HSE06 gives NaAgBi2W4O16 (Cm) an energy of mixing from AgBiW2O8 and NaBiW2O8 in the C2/m structure of 0.136 meV/atom. PBEsol gives monoclinic FeCo2Pd2 (Cm) a volume of 12.5 Å³/atom. PBEsol predicts that neutral Y on the Ru site (site 1 of 2) in rhombohedral Y3RuO6 (R-3) (40-atom cell) has a mean outward shift of the defect site's first shell of neighbours of 0.060 Å and a largest shift of a host atom of 0.203 Å. PBEsol gives orthorhombic ordered Mg0.5Cd0.5S0.75Se0.25 (Amm2) a mean electronic relative permittivity of 5.281 and a long-wavelength refractive index (mean over directions) of 2.298. HSE06 gives L10 TaIr(110) (4.0 Å film) a calculated band gap of 0.00 eV. SevenNet-l3i5 (machine-learned potential) gives the (100) surface of Cr8N (P42/mnm) (16.5 Å film) a surface energy of 3.13 J/m2. LC-ωPBE gives orthorhombic ordered In0.5Al0.5P0.5Sb0.5 (P222_1) (remark: doubtful: differences from other cells or methods may come from unequal k-meshes, smearings or other settings) a calculated widest gap near the Fermi level of 5.368 eV and a calculated gap between filled and empty levels of 5.368 eV. TM gives tetragonal SrCa2Zn2(100) (I4/mmm) (7.4 Å film) a density of states within about 0.2 eV of the Fermi level of 0.837 states/eV per atom. AM05 predicts that monoclinic GeO2(001) (C2/m) (19.6 Å film) (remark: doubtful: it includes the strain energy of another functional's geometry) has a surface energy of 0.53 J/m2. HSE06+D3(BJ) gives a P dopant on a S site (next to 1 Pd and 2 Sn) in monoclinic PdSnS4 (C2/m) (1 in 36) (remark: doubtful) a net spin moment of the cell of 1 μB. MACE-MPA-0 (machine-learned potential) gives tetragonal Ag3Cu4 (I4/mmm) a bulk modulus of 100 GPa. HSE06 predicts that a neutral B-site vacancy in rhombohedral Ba2PbB6O12 (R-3) (42-atom cell) has a calculated widest gap near the Fermi level of 2.114 eV, a calculated gap between filled and empty levels of 2.114 eV, a net spin moment of the cell of 1 μB and a largest spin moment on one atom of 0.560 μB. PBEsol predicts that tetragonal NbAu6Zn (P4/mmm) has a density of states within about 0.4 eV of the Fermi level of 0.819 states/eV per atom. r2SCAN predicts that orthorhombic Pd4Au3(010) (Immm) (7.9 Å film) has a work function of 5.18 eV. PBEsol predicts that cubic BNbO4(110) (F-43m) (8.1 Å film) has an electron affinity of 5.20 eV. r2SCAN predicts that the (100) surface of Zr6MoAg (C2/m) (4.7 Å film) has a calculated band gap of 0.00 eV.